{"compound": "ordered SnS0.5Te0.5", "space_group": "No. 166", "system": "on the lattice of Pb2STe", "method": "PET-OMAD-S (machine-learned potential)", "C44 [GPa]": 32.96, "ν (Hill average)": 0.255, "longitudinal sound velocity v_l (polycrystalline) [km s⁻¹]": 3.416, "isotropic aggregate V_S [km s⁻¹]": 1.958, "θ_D from the mean sound velocity [K]": 209.8}